DFT results

formula & space group & system & functional & minimum optical phonon frequency ω_min at the Γ point (imaginary modes negative) [cm-1] \\
\hline
cubic CaIn2O4 & No. 227 & -3.6% biaxial strain in (001), no Poisson relaxation & SevenNet-0 (machine-learned potential) & 70.62 \\
tetragonal BeMg3S4 & No. 121 & - & HSE06 hybrid DFT & 140.4 \\
tetragonal SrMg2H6 & No. 123 & - & r2SCAN meta-GGA & 165.7 \\
rhombohedral Se4O9 & No. 148 & biaxial ε∥ = -2%, (0001) plane & rVV10 & 62.47 \\